Simulation summary

r2SCAN+rVV10 run on ordered InTe0.75Se0.25(10-1) slab (space group #13), top layer In4Te3Se, then In4Te3Se finished: direction-averaged surface stress (tensile positive) = 1.4 N/m
r2SCAN run on SrIr2O6 (space group P-31m), (10-11) surface, ending in 2 O over Ir finished: computed surface gap = 0.32 eV
r2SCAN with HSE06 band edges run on Zn2Sr2O2SeS (space group #156), praseodymium at the strontium position (Pr_Sr), site 1a at 0 0 0, in the growth that favours it most finished: formation energy at the VBM for charge state +1 = -1.71 eV, formation energy at the VBM for charge state 0 = 1.35 eV, formation energy at the VBM for charge state -1 = 5.19 eV
r2SCAN with HSE06 band edges run on Ag2(NO3)Br (space group Pnma), S on O's site, site 8d at 0.07 0.04 0.62, in equilibrium with the phases into which the crystal would decompose (remark: further charges may be stable; By its imaginary polar vibration the perfect crystal would distort at 0 K, and these numbers are for the undistorted form) finished: ΔHf (EF = E_VBM + Eg/2) = 7.19 eV